HSE06@PBE run on SiC (P3m1), -2.4% equibiaxial strain in (10-10) finished: calculated smallest direct gap = 3.824 eV; vs experimental value: unstrained SiC (3C, F-43m): smallest direct gap = 5.8 eV (X5v-X1c critical point transition, assigned with band calculation, reflectivity)
PBE run on hexagonal GeO2, under uniaxial strain of -0.75% in the [11-20] direction finished: calculated smallest direct gap = 3.312 eV; vs experimental value: unstrained GeO2 (hexagonal, quartz type, P3121): band gap = 6.6 eV